Calculated properties

PBEsol gives Hg3Se2Cl2 (I213) (remark: without LO-TO splitting) a highest-frequency Γ mode without LO–TO splitting of 219 1/cm.